We ran r2SCAN on B2 HfCo (space group Pm-3m, No. 221) (remark: metallic, and in good metals electrons carry most of the heat) and found that its K/G is 1.77, its longitudinal acoustic velocity is 4.63 km/s, its S-wave velocity VS is 2.63 km/s, its average speed of sound is 2.92 km/s, its Debye temp. is 346 K and its κ_min is 0.87 W/m·K.
When RbYPo2 (space group R-3m) is calculated with r2SCAN+rVV10, the electron effective mass for density of states calculations is 1.4 m0, the effective conduction band density of states (300 K) is 4.2e+19 per cm³, the gap to the next-higher conduction band is 1.64 eV, the mh is 0.46 m0, the valence-band density-of-states effective mass is 0.91 m0 and the 300 K effective density of valence-band states NV is 2.2e+19 per cm³.
We ran r2SCAN on Ti3CuAl2N (space group Fd-3m, No. 227) and found that its ΔHf is -0.92 eV atom⁻¹.
When Ga2Te5 (space group I4/m, No. 87) is calculated with r2SCAN+rVV10, the ab-plane effective electron mass is 0.25 m0 and the electron mass parallel to the c-axis is 0.17 m0.
We ran r2SCAN+rVV10 on Cs2Pd3Se4 (space group Fmmm) and found that its average Bader charge of Cs is 0.79 e, its average Bader charge of Pd is 0.10 e and its average Bader charge of Se is -0.47 e.
When KLi2UBr6 (space group C2/c, No. 15) is calculated with r2SCAN+U, the calculated minimum direct band gap is 2.63 eV and the calculated band-gap energy (incl. SOC) is 2.41 eV.
We ran HSE06 on Rb2Cu2ThS4 (space group C2/m, No. 12) and found that its calculated bandgap energy is 1.98 eV.
When ScTiGa6 (space group P4/mmm, No. 123) is calculated with r2SCAN, the n(Sc 3d) per atom summed over filled states is 2.1, the DOS-weighted average of E − EF over occupied Sc 3d states is -2.59 eV, the n(Ti 3d) per atom summed over filled states is 3.0, the DOS-weighted average of E − EF over occupied Ti 3d states is -2.16 eV, the n(Ga 4s) per atom summed over filled states is 1.1 and the DOS-weighted average of E − EF over occupied Ga 4s states is -6.82 eV.